First-principles data

1. SiSn [Amm2]: r²SCAN+D3(BJ) (remark: doubtful) D(E) averaged from about 0.2 eV below to about 0.2 eV above E_F 0.058 states/eV per atom